Computed values

According to v2-sregTM, a (001) film of HfAg (about 13 Å thick) has a WF of 4.4 eV.

At the r2SCAN+SOC level, a Bi-for-Ge substitution in Ta4AlGe in #97 (1 in 4) (remark: doubtful: it includes the strain energy of another functional's geometry) shows a ΔE_sub of 3.7 eV.

According to PET-OMAD-S (machine-learned potential), Mo2OsTe4 in #2 has an atomic volume of 25 Å³/atom.

According to HSE06, a Bi-for-Ta substitution in CuAl2-type Ta2Ni (1 in 16) has a density of states within about 0.4 eV of the Fermi energy of 0.612 states/eV per atom.

According to GGA-PBEsol, a (100)-oriented Ti2NbGe2 surface in #127 (10.2 Å film) has a density of states within about 0.2 eV of the Fermi energy of 0.860 states/eV per atom.

At the HSE06+SOC level, a sheet of ZnMoF6 in C2/m (1 layer) shows a calculated band gap Eg of 2.3 eV.

At the r²SCAN level, Sr3Pd3Ga2Sn in #38 (remark: doubtful: the cells may differ in a second way, such as a distortion that only some of them made, so their differences needn't come from the stated change) shows an atomic volume of 23 Å³/atom.

According to optPBE-vdW, a (110)-oriented HfNi2Te3 surface in #12 (11.2 Å film) has a density of states within about 0.2 eV of the Fermi energy of 0.642 states/eV per atom.

At the GGA-PBEsol level, Te substituting for Se (3-fold site) in Mo3Se4 in R-3 (6.25% Te) shows a calculated width of the largest electronic gap close to EF of 0.595 eV and a calculated energy of the lowest unoccupied state relative to the highest occupied state of 0.000 eV. Experiment gives undoped Mo3Se4 (Chevrel phase, R-3) a band gap of 0 eV (a metal, no gap).

According to r²SCAN, TaW4Al6 in Amm2 has an atomic volume of 15 Å³/atom.

At the HSE06 level, a neutral Mg-site vacancy in MgPt6Sn in #123 (32-atom cell, from the pure elements) (remark: doubtful: it includes the strain energy of another functional's geometry) shows a formation energy of 4.0 eV.

At the MACE-MPA-0 (machine-learned potential) level, TaNbO5 in #8 shows a Debye temperature from elastic wave velocities of 302.4 K.